Calculated properties

With SevenNet-0 (machine-learned potential), we obtain for Ba₃Au₂In₇ (space group R3̄m) a bulk elastic modulus of 35 GPa.
With PET-OMat-S (machine-learned potential), we obtain for Ni₃Fe₄Cu (space group Cmmm) a bulk elastic modulus of 171 GPa.
Calculations on MoW₂Ni₃P₃ (space group Amm2) with MACE-MPA-0 (machine-learned potential) yield a bulk elastic modulus of 291 GPa.
With PBEsol, we obtain for Nb₃W₂Mo₄ (space group P3̄m1) a bulk elastic modulus of 259 GPa.